Computed values

A Cs substitutional on Ba in BaCu₃O₄ [Cmmm] (1 out of 4) was studied in PBEsol (remark: doubtful: the moment doesn't fit the electron count, so bands are partly filled on this k-mesh), where its mean density of states in a window of roughly ±0.4 eV centred on EF equals 0.338 states/eV per atom, its near-EF spin polarization equals 8.09 %, its net spin magnetisation per cell equals 1.731 μ_B and its highest spin moment of any atom equals 0.220 μ_B.

A neutral Pt vacancy in Ba2PtSi [R3m] (28-atom cell) was studied in v2-sregTM, where its mean density of states in a window of roughly ±0.4 eV centred on EF equals 0.793 states/eV per atom.

MgW4Ir5 [P4/mmm] was studied in OFR2, where its mean density of states in a window of roughly ±0.2 eV centred on EF equals 0.461 states/eV per atom.

Within r2SCAN, a Sb substitutional on Nb in Nb₃S₄ [P6₃/m] (1 out of 12) is found to have a ΔE_sub of 4.29 eV.

Ba₂Cu₃VS₆ [C2/c] was studied in r2SCAN, where its ΔHf equals -1.29 eV atom⁻¹.

Within BEEF-vdW, a (110)-oriented Cu₂CdSiS₂Se₂ surface [Fmm2] (d_slab = 13.9 Å) (remark: doubtful: it includes the strain energy of another functional's geometry) is found to have an E_surf of 0.55 J m-2.

VPt4Pd2 [C2/m] was studied in r²SCAN+SOC (remark: doubtful: it includes the strain energy of another functional's geometry), where its ΔHf equals -0.26 eV atom⁻¹.

Within PBEsol, a Ru substitutional on Cu in chalcostibite copper antimony disulphide (1 out of 8) (remark: doubtful) is found to have a ΔE_sub of 1.59 eV.

Within PBEsol, a neutral Te vacancy (next to 3 Cd and 1 Mg) in MgCd3SeTe3 [Amm2] (32-atom cell, from the pure elements) is found to have an E_form of 2.68 eV.

The (001) surface of alpha-cristobalite BeF2 [P41212] (6.6 Å film) was studied in HSE12, where its conduction band minimum below the vacuum level equals 1.78 eV.

Within SG4, a sheet of tin(II) selenide is found to have a VBM depth below vacuum of 3.98 eV.

Within SevenNet-0 (machine-learned potential), a Zn substitutional on Ga in Ru₂GaB [P2₁/m] (1 out of 8) is found to have a ΔE_sub of 0.47 eV.

Ge substituting for Sb in Al4As3Sb [I212121] (1 in 4) was studied in HSE06, where its calculated widest band gap in the vicinity of the Fermi level equals 1.570 eV and its calculated HOMO-LUMO energy gap ΔEHL equals 0.000 eV.

The neutral Se vacancy (site 1 of 4) in RbTi₅Se₈ [C2/m] (periodic cell with 28 atoms) was studied in LDA, where its mean density of states in a window of roughly ±0.4 eV centred on EF equals 0.820 states/eV per atom.

Hg substituting for Ag in AgCNS [Pnnm] (1 in 8) was studied in HSE06, where its ΔE_sub equals 1.29 eV.

Within PET-OMat-S (machine-learned potential), a (101̄0)-oriented FeCo₈Ni₃ surface [P3̄1m] (d_slab = 7.4 Å) is found to have an E_surf of 2.52 J m-2.

a (110)-oriented Cd₂SSe surface [I4̄2d] (d_slab = 4.2 Å) was studied in r2SCAN, where its E_surf equals 0.35 J m-2.

Ta₃C₂N [Ama2] was studied in HSE06 (remark: doubtful: it includes the strain energy of another functional's geometry), where its ΔHf equals -0.60 eV atom⁻¹.

Within r²SCAN+rVV10, a (110)-oriented Mn₂FePdNi₂ surface [P4mm] (d_slab = 3.9 Å) is found to have a workfunction of 4.50 eV.

Within r2SCAN, the neutral Cu vacancy (site 3 of 5) in SrMgCu₁₀ [Pmmm] (periodic cell with 24 atoms) is found to have an avg. 1NN radial relaxation around the defect (+ outward, − inward) of -0.023 Å and a displacement d_max of the most displaced host atom of 0.134 Å.

a (110)-oriented MoMnIrSi surface [F4̄3m] (d_slab = 8.4 Å) was studied in r2SCAN (remark: doubtful), where its average distance from each atom to its closest neighbor equals 2.550 Å, its slab thickness d between the centres of the outermost atoms equals 6.642 Å and its minimum distance between any two atoms equals 2.513 Å.

Within PBEsol, a (101)-oriented Pt₄Au surface [I4/m] (d_slab = 10.0 Å) is found to have a mean density of states in a window of roughly ±0.2 eV centred on EF of 1.596 states/eV per atom.

An In substitutional on Zn (6-fold site) in Ca₃PtZn₈ [R3̄m] (1 out of 32) was studied in BEEF-vdW (remark: doubtful: it includes the strain energy of another functional's geometry), where its ΔE_sub equals 0.29 eV.

A Fe substitutional on Ni in CaNi₂Zn₃ [P6/mmm] (1 out of 12) was studied in r²SCAN+rVV10 (remark: doubtful: it includes the strain energy of another functional's geometry), where its ΔE_sub equals 1.12 eV.